Simulation summary

AgPt3Au2 (space group C2, #5) was studied in EAM (force field), where its average volume per atom equals 15.6 A^3/atom.
Within r2SCAN, hcp Fe (space group P63/mmc) (+1.12% shear strain between [1-100] and [11-20]) is found to have a N(E) within ~0.2 eV of E_F of 1.115 states/eV per atom and an average electron speed at the Fermi level of 3.980 10⁵ m/s.
In2GaAs3 (space group Imm2, #44) (on the lattice of In2GaP3) was studied in PBE, where its mean distance to the closest neighbouring atom equals 2.457 Å and its average of the 4 shortest interatomic distances from the As site equals 2.517 Å.
InGaN2 (space group P3m1, #156) (-3% uniaxial strain along [1-100]) was studied in PBE, where its average volume per atom equals 13.7 A^3/atom.
Within PET-OMat-S (machine-learned potential), CdHgSe2 (space group P3m1, #156) is found to have an average volume per atom of 30.4 A^3/atom.
KBa2V2O7 (space group I4mm, #107) was studied in PBE+U, where its enthalpy of formation equals -2.70 eV atom⁻¹.
Within GFN1-xTB (tight binding), NaAg3I4 (space group P-43m, #215) is found to have a calculated E_g^dir of 2.886 eV.
tungsten(IV) oxide (WO2) (space group P42/mnm, #136) (on the lattice of SnO2) was studied in r2SCAN, where its lowest q = 0 optical phonon frequency ν_opt (minus sign if imaginary) equals -369.1 cm⁻¹.
VSiC2 (space group P3m1, #156) (-1.6% biaxial strain in the (0001) plane) was studied in PBEsol, where its out-of-plane strain ε_⊥ for the (0001) orientation equals 1.156 %.
PAsO4 (space group Pnma, #62) (-3% biaxial strain in the (100) plane, other dimensions held) was studied in HSE06@PBE, where its calculated E_g^dir equals 6.438 eV.
Within PBEsol, BePbSeS (space group Pmm2, #25) (on the lattice of BeCdSeS) is found to have a mean distance to the closest neighbouring atom of 2.227 Å and an average of the 4 shortest interatomic distances from the Pb site of 2.702 Å.
Within MS2, ZrMoC2 (space group P4/mmm) (-0.75% biaxial strain in the (001) plane) is found to have a N(E) within ~0.2 eV of E_F of 0.411 states/eV per atom and an average electron speed at the Fermi level of 6.400 10⁵ m/s.
Within PBE, WMoO6 (space group P4/n, #85) is found to have a calculated E_g^dir of 0.704 eV.
Within revPBE, disodium selenite (Na2SeO3) (space group P321, #150) (+2.25% biaxial strain in the (0001) plane) is found to have a calculated E_g^dir of 4.429 eV.
ScIn2AlO6 (space group R3, #146) (R3 order with 46% unlike pairs) was studied in SevenNet-l3i5+D3(BJ) (machine-learned potential), where its relative energy vs. the R3 ordering with 42% heteroatomic pairs equals 0.009 meV per atom.
Within PET-OMat-S (machine-learned potential), CrHf4NbN6 (space group P-3m1, #164) is found to have a lowest q = 0 optical phonon frequency ν_opt (minus sign if imaginary) of 69.19 cm⁻¹.